Simulation summary

According to LAK ΔSCF on r2SCAN geometries, a Zn atom (neighbours O at 1.93, 1.99, 2.01 and 2.05 Å; nearest metal In at 3.07 Å) in amorphous In-Zn oxide (In:Zn = 5:1) (defect-free, quenched sample 7) (remark: not checked against measurements; a learned potential made the glass) has a Zn 2p BE shift vs. mean Zn BE of the defect-free film of 0.21 eV.